DFT results

r2SCAN gives TiSn3S4Te2Se2 (Cm) (remark: doubtful: it includes the strain energy of another functional's geometry) an energy of mixing from TiSn3S4Te4 and TiSn3S4Se4 in the R3m structure of -7.775 meV/atom.